DFT results

Within LDA, CuGeNS (#186) is found to have a density of states N(E) averaged over approximately E_F ± 0.2 eV of 0.203 states/eV per atom.

ZrNb3N4 (#139) was studied in HSE, where its density of states N(E) averaged over approximately E_F ± 0.2 eV equals 0.390 states/eV per atom.

Within LDA, Hf5Ag (#123) is found to have a density of states N(E) averaged over approximately E_F ± 0.2 eV of 1.000 states/eV per atom.

CaMgZnAl (#216) (under an applied pressure of 6 GPa) was studied in HSE, where its density of states N(E) averaged over approximately E_F ± 0.2 eV equals 0.249 states/eV per atom and its Fermi-surface average of v_F equals 10.72 10⁵ m/s.

Ca4AuCu (I422) was studied in SOGGA11, where its density of states N(E) averaged over approximately E_F ± 0.2 eV equals 0.756 states/eV per atom.

Within GGA-PBEsol, TaRu3Al2 (Cmmm) is found to have a density of states N(E) averaged over approximately E_F ± 0.2 eV of 0.349 states/eV per atom, a shear modulus (VRH average) of 121.2 GPa, a polycrystalline Young's modulus (Hill) of 311.6 GPa, a ħω_p (directional average) of 4.363 eV, a direction-averaged ρλ of 15.76 10⁻¹⁶ Ω m² and a Hill-averaged Poisson ratio of 0.285.

Within PBEsol+SOC, TiNbP2 (#164) (with the lattice vectors of TiWP2) is found to have a density of states N(E) averaged over approximately E_F ± 0.2 eV of 0.639 states/eV per atom and a Fermi-surface average of v_F of 3.451 10⁵ m/s.

Ta2Se (#129) (+3% equibiaxial strain in (001)) was studied in SCAN+rVV10, where its density of states N(E) averaged over approximately E_F ± 0.2 eV equals 0.487 states/eV per atom, its elastic strain energy equals 35.15 meV/atom and its average in-plane stress (σ_xx + σ_yy)/2 (tensile > 0) equals 9.965 GPa.

HfAgPtZn (#119) was studied in WC, where its density of states N(E) averaged over approximately E_F ± 0.2 eV equals 0.536 states/eV per atom and its Fermi-surface average of v_F equals 5.138 10⁵ m/s.

Within mBEEF, Ta2AsP (Pmc21) is found to have a density of states N(E) averaged over approximately E_F ± 0.2 eV of 0.310 states/eV per atom.

Ti6Sc2O (#164) was studied in r2SCAN+D3(BJ), where its density of states N(E) averaged over approximately E_F ± 0.2 eV equals 0.853 states/eV per atom.

NbIr (#11) was studied in HSE, where its density of states N(E) averaged over approximately E_F ± 0.2 eV equals 0.514 states/eV per atom and its Fermi-surface average of v_F equals 6.069 10⁵ m/s.

Within HSE, ordered Sr1.5Ca0.5Zn (#123) is found to have a density of states N(E) averaged over approximately E_F ± 0.2 eV of 0.734 states/eV per atom, a shear modulus (VRH average) of 13.97 GPa, a polycrystalline Young's modulus (Hill) of 33.82 GPa, an elastic constant C11 of 40.57 GPa, an elastic constant C12 of 7.54 GPa and an elastic constant C13 of 11.41 GPa.

RuAuZnSn (F-43m) was studied in optB88-vdW, where its density of states N(E) averaged over approximately E_F ± 0.2 eV equals 0.796 states/eV per atom and its Fermi-surface average of v_F equals 4.292 10⁵ m/s.

Within r2SCAN+rVV10, ScCoFeGe2 (I-4m2) (-1.5% biaxial strain in the (001) plane) is found to have a density of states N(E) averaged over approximately E_F ± 0.2 eV of 0.575 states/eV per atom, an elastic strain energy of 5.648 meV/atom and an average in-plane stress (σ_xx + σ_yy)/2 (tensile > 0) of -3.945 GPa.

Within optB86b-vdW, SrZnGaGe2 (#119) is found to have a density of states N(E) averaged over approximately E_F ± 0.2 eV of 0.300 states/eV per atom.